Computed values

According to PBEsol, Fe2PdAl2B2 (Cmmm) (-0.8% isotropic strain within the (001) plane) has a longest Pd bond length in the first coordination shell of 2.853 Å and a relative change in the (001) interplanar spacing of 0.682 %.
According to WC, TiIr (P4/mmm) (-2.4% uniaxial strain along [001], other dimensions held) (remark: doubtful) has an energy difference ΔE with respect to the unstrained lattice of 10.64 meV/atom.
At the HSE06 level, Ni3Rh3Al2 (Pmmm) (at the lattice parameters of Pt3Rh3Al2) shows a net magnetic moment μ of 0.39 μB/atom.
At the r2SCAN+D3(BJ) level, BiH3 (Ama2) (remark: doubtful: it relaxed to a cell whose proportions differ from the given one's by over 8%) shows a theoretical direct band gap of 3.813 eV.
According to PET-OMAD-S (machine-learned potential), Sc3RuIr2Ga3 (P-62m) has an average volume per atom of 16.1 A^3/atom.
According to r2SCAN, RuCo4NiGa2 (R-3m) has a ΔHf of -0.11 eV per atom.
At the PBEsol+DMFT level, NiCr2S4 (C2/m) shows a maximum PM-phase persistent d-shell moment of 2.625 μB and a largest unscreened (instantaneous) d-shell local moment of 2.994 μB.
At the PBEsol level, PbTa5C3Ge3 (P3m1) shows an average volume per atom of 17.7 A^3/atom.
At the rev-vdW-DF2 level, Li2WS4 (I-42m) shows an isotropic shear modulus μ (Hill approximation) of 8.85 GPa, a VRH Young's modulus of 21.94 GPa, a second-order elastic constant C11 of 45.31 GPa, a second-order elastic constant C12 of 3.09 GPa and a second-order elastic constant C13 of 8.61 GPa.
At the r2SCAN level, Sc3Co2Zn (P4/mmm) (FM ordering) shows a ΔHf of -0.38 eV per atom.
According to HLE17, an ultrathin sheet of NbSe2Cl2 (uniaxial strain of -2% in the sheet plane, transverse to the shortest primitive vector) has a theoretical band gap Eg of 1.48 eV.
According to PBEsol, RuNb3CrN5 (Imm2) has a density of states within about 0.2 eV of the Fermi energy of 0.466 states/eV per atom, a spin polarisation of the electronic states near the Fermi level of 20.78 % and a maximum local spin moment of 2.466 μB.